a-InGaZnO$_{4}$ cooled at a rate of 3 × 10¹² K/s, Ga atom (bonded to 4 O; to 5 O without the defect; 3.78 Å from the defect) at interstitial H (charge -1; as a hydroxyl; nearest metals Ga at 2.4 Å, Zn at 2.5 Å, Ga at 2.5 Å, Zn at 2.7 Å and Zn at 2.8 Å) by DFT (r2SCAN) (remark: such values missed their lab check; a learned potential made the glass; it may ionize in a larger cell; metals trap two of the electrons, and in HSE06 such forms are almost never as stable as charge +1; includes a lasting rearrangement of the glass) => ⁷¹Ga quadrupole coupling C_Q (eQV_zz/h) -13.6 MHz, electric field gradient asymmetry parameter 0.71